{"formula": "a 5-layer stack of WSe2 in AbA CaC AbA BaB AcA stacking", "case": "sites lettered from the bottom, anions in capitals", "xc": "optB86b-vdW", "remark": "not checked against measurements", "E_VBM − E_vac (top side) [eV]": -5.109, "conduction-band minimum (CBM) measured from the upper-surface vacuum level [eV]": -4.036}
{"formula": "5-layer stack of BN in Ab Bc Ab Bc Ab stacking", "case": "stacking listed bottom to top, anions in uppercase", "xc": "LDA", "remark": "not checked against measurements", "E_VBM − E_vac (top side) [eV]": -6.134, "conduction-band minimum (CBM) measured from the upper-surface vacuum level [eV]": -1.949}
{"formula": "parallel bilayer of Bi2Se3 on InSe in AbbA BcAbC stacking", "case": "bottom-up stacking notation, uppercase anions, strained into a commensurate 1×1 cell", "xc": "optB86b-vdW", "remark": "not checked against measurements", "E_VBM − E_vac (top side) [eV]": -5.774, "conduction-band minimum (CBM) measured from the upper-surface vacuum level [eV]": -5.021}
{"formula": "monolayer of ZrS2 atop a polar Ga2Se3 monolayer isostructural with α-In2Se3", "case": "ZrS2 (1×1) on the four-coordinate face of the polar monolayer (1×1), the latter strained to match and polarized toward the interface", "xc": "optB86b-vdW", "remark": "not checked against measurements; rough, as the gap is nearly or fully closed", "E_VBM − E_vac (top side) [eV]": -5.440, "conduction-band minimum (CBM) measured from the upper-surface vacuum level [eV]": -5.499}
{"formula": "a 5-layer stack of WS2 in AbA CaC AcA CbC BcB stacking", "case": "sites lettered from the bottom, anions in capitals", "xc": "HSE06 on r²SCAN+rVV10 geometries", "remark": "not checked against measurements", "VBM at Γ relative to the vacuum level above [eV]": -5.558, "fraction of the VBM probability density in layer 1 from the bottom [%]": 5, "fraction of the VBM probability density in layer 2 from the bottom [%]": 20, "fraction of the VBM probability density in layer 3 from the bottom [%]": 34, "fraction of the VBM probability density in layer 4 from the bottom [%]": 32, "fraction of the VBM probability density in layer 5 from the bottom [%]": 8}
{"formula": "a stack of α-In2Se3-type Ga2Se3 (fourfold side down), α-In2Se3-type Ga2Se3 (fourfold side up) and α-In2Se3-type Ga2Se3 (fourfold side down) (bottom to top) in AbBcA BaCcB CaAbC stacking", "case": "sites lettered from the bottom, anions in capitals", "xc": "r²SCAN+rVV10", "remark": "not checked against measurements", "valence-band maximum (VBM) aligned to the vacuum above the slab (at a fraction 0.32 of the Γ→M line) [eV]": -6.340, "fraction of the VBM probability density in layer 1 from the bottom [%]": 71, "fraction of the VBM probability density in layer 2 from the bottom [%]": 28, "fraction of the VBM probability density in layer 3 from the bottom [%]": 0.00, "conduction band edge at Γ with respect to the vacuum level above the slab [eV]": -5.147, "proportion of the conduction-band-edge state localised in layer 1 from the bottom [%]": 15}
{"formula": "parallel-stacked bilayer MoSe2 in AbA BcB registry", "case": "-4% in-plane biaxial strain, sites labeled bottom to top, uppercase for anions and lowercase for cations", "xc": "rev-vdW-DF2", "remark": "not checked against measurements", "E_VBM − E_vac (top side) [eV]": -5.371, "conduction-band minimum (CBM) measured from the upper-surface vacuum level [eV]": -4.260}
{"formula": "an antiparallel bilayer of ZrSe2 in AbC AcB stacking", "case": "at -2% biaxial strain, sites lettered from the bottom, anions in capitals", "xc": "rev-vdW-DF2 with spin-orbit coupling", "remark": "not checked against measurements; rough, as the gap is nearly or fully closed", "VBM at Γ relative to the vacuum level above [eV]": -5.343, "fraction of the VBM probability density in layer 1 from the bottom [%]": 54, "fraction of the VBM probability density in layer 2 from the bottom [%]": 46, "conduction band minimum at M relative to the top vacuum level [eV]": -5.400, "proportion of the conduction-band-edge state localised in layer 1 from the bottom [%]": 5, "proportion of the conduction-band-edge state localised in layer 2 from the bottom [%]": 95}